DFT results

Compound & Space group & Case & Method & Remark & Substitution energy [eV] \\
\hline
ordered Sn$_{0.75}$Ge$_{0.25}$S$_{0.25}$Se$_{1.75}$ & P3m1, no. 156 & bismuth atom occupying a selenium lattice site (Bi$_{\mathrm{Se}}$) (site 6 of 7), on 1 of 21 sublattice sites & GAM & doubtful: it includes the strain energy of another functional's geometry & 0.98 \\